First-principles data

At the DD-RSH-CAM level, a neutral v(Ca) center in Sr2CaSbBr3 in P4/mmm, tetragonal (28-site supercell) shows a calculated largest energy gap near the Fermi level of 1.997 eV and a largest single-site spin moment (m_max) of 0.431 μB.